Computed values

1. C<sub>3</sub>H<sub>5</sub>N<sub>3</sub>O<sub>8</sub> (space group Cmc2<sub>1</sub>, #36), -1.5% biaxial strain in the (001) plane: HSE06+D3(BJ) conduction-band effective mass 5.74 m_0
2. Cu1 Ni1 Rh1 Ru1 (space group Cmm2, #35): AM05 average DOS within approximately ±0.2 eV of the Fermi level 1.475 states/eV per atom, average v<sub>F</sub> 2.547 10⁵ m/s
3. Ir1 La2 Os1 Si4 (space group Amm2, #38): SevenNet-0 (machine-learned potential) bulk modulus B<sub>0</sub> 114 GPa
4. Cd3 S3 Se2 Te1 Zn3 (space group Cm, #8): SevenNet-l3i5 (machine-learned potential) enthalpy of formation -0.64 eV atom⁻¹
5. C2 Hf4 In1 Mg1 (space group P-6m2, #187): PET-OMat-S (machine-learned potential) average volume per atom 18.0 A^3/atom
6. Au1 Ir1 Mo1 (space group P2<sub>1</sub>/m, #11): HSE06 bulk modulus B<sub>0</sub> 278 GPa
7. As4 B1 In3 (space group Cm, #8): HSE06 calculated minimum direct energy gap 0.228 eV
8. Br6 Ca2 Mn1 (space group R-3, #148): rev-vdW-DF2 magnetization M 0.56 μB/atom